HISS run on monoclinic hafnia, Ta interstitial, total spin moment of 1 μB in the +4 charge state and 0 μB in the +3 charge state (remark: the spin is unsure; an unsure charge correction; the host also self-traps holes; such values missed their lab check) finished: emission width at 0 K (hole capture at charge +3) = 0.50 eV